Within r²SCAN, Cs4ZrTiAs4 [I222] is found to have a crystallographic density D_x of 4.11 g/cm3, a formation energy with respect to competing phases of 4 meV/atom and a cohesive energy of 3.32 eV atom⁻¹.
Cu3PaTe4 [P-43m] was studied in r²SCAN+rVV10, where its B_0 equals 32 GPa.
Within r²SCAN, CoTi2Ta3O12 [No. 35] is found to have a calculated min. direct gap of 0.15 eV.
Within r²SCAN+rVV10, Ag2MgSnSe4 [No. 121] (remark: with most of the surface rearranged) is found to have an equilibrium crystal shape (ECS) elongation of 1, an ECS flatness of 1.35, an area fraction of the dominant facet family in the Wulff shape of 43 %, a weighted surface energy γ̄ (Wulff shape) of 0.45 J/m^2, an E_form (5 nm NP) of -0.450 eV atom⁻¹ and a sphericity of the Wulff shape of 0.91.
Within r²SCAN+rVV10, the (001) surface of BaLa3Ga4 [Pmm2] is found to have a surface formation energy of 0.43 J/m^2.
Within r²SCAN+rVV10, the (001) surface of LiAgVO3(OH) [P21] is found to have a surface formation energy of 0.34 J/m^2.
Within r²SCAN, MnIr2 [No. 139] is found to have a shear modulus G of 164 GPa and a modulus of elasticity of 397 GPa.
Within r²SCAN, Ga2BAs3 [No. 9] is found to have a shear modulus G of 65 GPa and a modulus of elasticity of 156 GPa.